Computed values

LaPdPt3Al3 (P2/m, No. 10); DFT (r2SCAN); formation energy -1.09 eV per atom
TiCo3Al2 (P4/mmm, No. 123); PET-OMat-S (machine-learned potential); volume 12.2 Å³ per atom
Pb2CdS3 (P-3m1), neutral Pb vacancy, 24-atom cell; revPBE0 (remark: doubtful: the k-points may have missed a band edge, or a crossing of bands); calculated gap between filled and empty levels 0.575 eV
AgHg2BS4 (Pmn21), In substituting for Hg, 1 in 8; SevenNet-0 (machine-learned potential); substitution energy -0.94 eV
Ni3Ga7 (Im-3m, No. 229), palladium on the nickel site, 1 in 12; HSE12s; density of states within about 0.4 eV of the Fermi level 0.188 states/eV per atom
TiPt7(100) slab (I4/mmm, No. 139), 9.7 Å film; hybrid DFT (HSE06); work function 5.23 eV
zinc-blende InP (F-43m), (110) surface, 18.7 Å film; hybrid DFT (HSE06); calculated smallest direct gap 1.663 eV [measured: bulk InP (F-43m): band gap = 1.3 eV (300 K)]
Ga3AlAs3Sb (Cm, No. 8); hybrid DFT (HSE06); median energy of the optical transitions 4.580 eV
CrGaAl2 (I4/mmm), neutral Cr-on-Ga antisite, 32-atom cell; DFT (PBEsol); density of states within about 0.4 eV of the Fermi level 0.489 states/eV per atom; spin polarisation near the Fermi level 8.28 %; net spin moment of the cell 2.608 μB; largest spin moment on one atom 2.240 μB
Co5Ni3Ag2 (P3m1), Cd substituting for Ag (next to 6 Ag, 3 Co and 3 Ni), 25% Cd; HSE12s; density of states within about 0.4 eV of the Fermi level 0.264 states/eV per atom; spin polarisation near the Fermi level -14.54 %; net spin moment of the cell 27.68 μB; largest spin moment on one atom 2.423 μB
Sr4HgPb2 (R-3m, No. 166), gallium on the lead site, 1 in 8; DFT (r2SCAN) (remark: doubtful); net spin moment of the cell 1 μB
Sr3In2P4(001) slab (Pnnm, No. 58), 8.6 Å film; hybrid DFT (HSE06); surface energy 0.83 J/m²
Pd2AuCu4 (Cmcm, No. 63); DFT (PBEsol) (remark: doubtful: it relaxed to a cell whose proportions differ from the given one's by over 8%); formation energy -0.09 eV per atom
hexagonal uranium sesquinitride(0001) slab, 11.3 Å film; DFT (PBEsol); mean distance to the nearest neighbour 2.270 Å; distance between the film's outermost nuclei 9.688 Å; shortest distance between two atoms 2.214 Å
NiCO5 (P1, No. 1); hybrid DFT (HSE06) (remark: doubtful: it includes the strain energy of another functional's geometry); formation energy -0.85 eV per atom
In3Ga4P4As3 (R3m, No. 160), neutral vacant gallium site (next to 4 As), 42-atom cell; DFT (r2SCAN); mean outward shift of the defect site's first shell of neighbours -0.578 Å; largest shift of a host atom 2.163 Å
6R-tantalum diselenide (R3m, No. 160), antimony on the selenium site (site 2 of 4), 1 in 16; r2SCAN+rVV10; density of states within about 0.4 eV of the Fermi level 0.539 states/eV per atom
InPS3Se (P1), O substituting for S (site 2 of 3), 1 in 18; hybrid DFT (HSE06); calculated widest gap near the Fermi level 3.188 eV; calculated gap between filled and empty levels 3.188 eV
Mg2Cd4Zn2PTe7 (Cm, No. 8), far pair; DFT (PBEsol) (remark: doubtful: the reference from which the result counts may be unsound); interaction energy of the pair (negative for attraction) 0.013 eV
ytterbium chromite orthochromite; PBEsol+SOC (remark: 4f moments left out); largest spin moment on one atom 2.730 μB; largest orbital moment on one atom, in size 0.028 μB [measured: ordered moment = 2.8 μB (for Cr, 4.2 K)]
Li2CeN2 (P-3m1, No. 164), sulfur on the nitrogen site, 1 in 12; DFT (PBEsol); lattice constant a 3.590 Å; lattice constant c 5.543 Å; mean distance from the doped site to its 7 nearest neighbours 2.493 Å; change in volume per atom 4.558 %
Ti3PN(110) slab (Cmcm, No. 63), 12.1 Å film; DFT (r2SCAN); density of states within about 0.2 eV of the Fermi level 0.614 states/eV per atom
defect chalcopyrite zinc aluminum telluride, cadmium on the zinc site, 1 in 5; OFR2; calculated widest gap near the Fermi level 1.911 eV; calculated gap between filled and empty levels 1.911 eV
CuInS2 (R3m), Cl substituting for S (next to 1 Cu and 3 In), 1 in 14; PBEsol+D3(BJ) (remark: doubtful: it includes the strain energy of another functional's geometry); substitution energy 1.20 eV